HSE06 (partly with r2SCAN force constants) + T-matrix and Boltzmann transport run on β-N4Si3, vanadium substituting for silicon, q = -1, S = 2/2, n_def = 1×10²⁰ cm⁻³, without phonon–carrier scattering, orientational average (remark: the same calculation in r2SCAN missed its lab check on dopants that give free carriers; the defect's scattering is probably a little low; leaves out scattering by the defect's spin or reorientation; this method makes the pure crystal's conductivity far too high) finished: LTC at 300 K with the defect modelled solely by changes in interatomic force constants = 100 W/(m·K)
r2SCAN + T-matrix and Boltzmann transport run on wurtzite AlN, palladium substituting for aluminum (Pd_Al), neutral charge state, spin moment 3 μ_B, orientationally averaged (remark: this method missed its lab check; leaves out scattering by the defect's spin or reorientation) finished: lattice contribution to the thermal conductivity at 300 K with 1 × 10¹⁷ defects per cm³ = 342 W/(m·K), κ_ph (T = 300 K, n_def = 1 × 10¹⁸ cm⁻³) = 325 W/(m·K), lattice heat conductivity for 1 × 10¹⁹ defects per cubic centimeter at 300 K = 264 W/(m·K), κ_L at 300 K with 1 × 10²⁰ defects/cm³ = 133 W/(m·K), lattice thermal conductivity at 300 K for a defect concentration of 1 × 10²¹ cm⁻³ = 38.8 W/(m·K)
PBEsol (partly with r2SCAN force constants) + T-matrix and Boltzmann transport run on 4H-SiC (P63mc), Cd on Si's site, 4H polytype, hexagonal (h) Si site, charge -2, no free-carrier scattering, 1e20 defects/cm³, averaged over directions (remark: the same calculation in r2SCAN missed its lab check on dopants that give free carriers; from a small supercell, whose images affect the defect strongly) finished: κ_L (300 K, defect mass perturbation only) = 165 W/(m·K)
HSE06 (partly with r2SCAN force constants) + T-matrix and Boltzmann transport run on β-Ga2O3 (C2/m, no. 12), niobium substituting for gallium (Nb_Ga), Ga_oct site, charge state +2, n_def = 1 × 10²⁰ cm⁻³, scattering by free carriers not included, isotropic average (remark: the same calculation in r2SCAN missed its lab check on dopants that give free carriers; the defect's scattering is probably a little low) finished: lattice thermal conductivity κ_L at 300 K for a boundary mean free path of 20 nm = 4.87 W/(m·K), lattice thermal conductivity κ_L at 300 K for a boundary mean free path of 100 nm = 7.41 W/(m·K), lattice thermal conductivity κ_L at 300 K for a boundary mean free path of 1000 nm = 11.0 W/(m·K)
r2SCAN + T-matrix and Boltzmann transport run on MgO (Fm-3m), Gd on Mg's site, charge +1, no free-carrier scattering, 1e20 defects/cm³ (remark: this method missed its lab check on dopants that give free carriers; the defect's scattering is probably a little low) finished: lattice thermal conductivity κ_L at 300 K for a boundary mean free path of 20 nm = 15.6 W/(m·K), lattice thermal conductivity κ_L at 300 K for a boundary mean free path of 100 nm = 22.9 W/(m·K), lattice thermal conductivity κ_L at 300 K for a boundary mean free path of 1000 nm = 29.1 W/(m·K)
PBEsol (partly with r2SCAN force constants) + T-matrix and Boltzmann transport run on ZnInGaO4 (R3m), Ta on Ga's site, ordered model, charge +2, no free-carrier scattering, 1e20 defects/cm³, averaged over directions (remark: the same calculation in r2SCAN missed its lab check on dopants that give free carriers; the real, disordered material conducts heat much less well) finished: κ_L (300 K, defect mass perturbation only) = 20.3 W/(m·K)
r2SCAN + T-matrix and Boltzmann transport run on cubic BN, phosphorus substituting for nitrogen (P_N), electrically neutral, 1x10^20 defects/cc (remark: this method missed its lab check) finished: lattice thermal conductivity κ_L at 300 K for a boundary mean free path of 20 nm = 57.7 W/(m·K), lattice thermal conductivity κ_L at 300 K for a boundary mean free path of 100 nm = 150 W/(m·K), lattice thermal conductivity κ_L at 300 K for a boundary mean free path of 1000 nm = 316 W/(m·K)
r2SCAN + T-matrix and Boltzmann transport run on bixbyite In2O3 (Ia-3, no. 206), strontium substituting for indium (Sr_In), 1 × 10²⁰ cm⁻³ defects in the -1 charge state on S6 indium sites, excluding phonon scattering by free carriers (remark: this method missed its lab check on dopants that give free carriers) finished: κ_L (300 K, defect mass perturbation only) = 13.3 W/(m·K)
r2SCAN + T-matrix and Boltzmann transport run on C (Fd-3m, no. 227), hydrogen at a substitutional site (H_C), charge state +1, off-center H, free-carrier scattering neglected (remark: this method missed its lab check on dopants that give free carriers) finished: lattice contribution to the thermal conductivity at 300 K with 1 × 10¹⁷ defects per cm³ = 2330 W/(m·K), κ_ph (T = 300 K, n_def = 1 × 10¹⁸ cm⁻³) = 2210 W/(m·K), lattice heat conductivity for 1 × 10¹⁹ defects per cubic centimeter at 300 K = 1580 W/(m·K), κ_L at 300 K with 1 × 10²⁰ defects/cm³ = 667 W/(m·K), lattice thermal conductivity at 300 K for a defect concentration of 1 × 10²¹ cm⁻³ = 236 W/(m·K)